compound; space group; theory; result
Ga₂NiLa₆; No. 189; r²SCAN; cell volume per atom 28.7 Å³/atom
Ir₂CoCr; No. 63; r²SCAN; "magnetic Curie temperature 1360 K; magnetic ordering temperature in the mean-field approximation 1640 K; Weiss temperature -832 K; magnon bandwidth W 556 meV"